DFT results

formula  symmetry  case  method  remark  result
AlSiCN  P3m1, trigonal  T = 300 K  DFT-r2SCAN  -  ω at 50% κph accumulation 158 cm-1; ω at 90% κph accumulation 350 cm-1
As₂Te₅  C2/m, monoclinic  -  r2SCAN + spin-orbit coupling  The undoped crystal's own electrons and holes change the coefficient by 10 μV/K or more up to 10²⁰ per cm³ at 300 K, up to 10²⁰ at 600 K and up to 10²¹ at 900 K, and the second set's often at heavier doping and lower temperature too. Those values, of which some even have their sign reversed, hang on the overlap, and on giving electrons and holes the same relaxation time. r2SCAN can close a real gap. HSE06 gives these bands no gap  thermopower S at room temperature (undoped, direction of third-highest electrical conductivity) 20 μV K⁻¹; thermopower S at 600 K (undoped, direction of third-highest electrical conductivity) 35 μV K⁻¹; thermopower S at 900 K (undoped, direction of third-highest electrical conductivity) 35 μV K⁻¹
Ba6Te5S  C2/m  at 300 K  r2SCAN+rVV10  -  ω at 50% κph accumulation 35 cm-1; ω at 90% κph accumulation 76 cm-1
Fe₂Sr₃TeO₉  P3̄m1, trigonal  -  r2SCAN+U and HSE06  -  wavenumber of the most intense infrared band 651 cm-1; intensity of the strongest IR band 3074 km/mol; total integrated IR intensity 13437 km/mol; highest LO frequency of the IR-active modes 788 cm-1
alpha-PbO2-type SnO2  Pbcn  at 600 K  DFT-r2SCAN  -  κL ∥ a (within one 100 nm grain) 8.1 W/(m·K); b-axis κph within one 100 nm crystallite 7.1 W/(m·K); phonon thermal conductivity in the c direction inside one 100 nm grain 9.1 W/(m·K)
VZnAsO₆  P3̄1c, trigonal  -  r2SCAN + spin-orbit coupling  -  intrinsic Seebeck coefficient at 900 K -320 μV K⁻¹
Y4ZnTe3  Cmmm  -  DFT-r2SCAN  -  λe-ph 0.19; proportion of the total e-ph coupling strength λ carried by the three lowest-lying branches 21 %; superconducting Tc 0.00 K; superconducting critical temperature Tc (anisotropic calculation) 0.00 K; Sommerfeld constant γ including the electron-phonon factor (1 + λ) 7.1 mJ/(K² mol of formula units); spin-summed Fermi-level DOS 0.32 per eV per atom
Cr₃AlMg₂S₈  R3̄m, rhombohedral  -  r2SCAN and HSE06  -  highest LO frequency of the IR-active modes 438 cm-1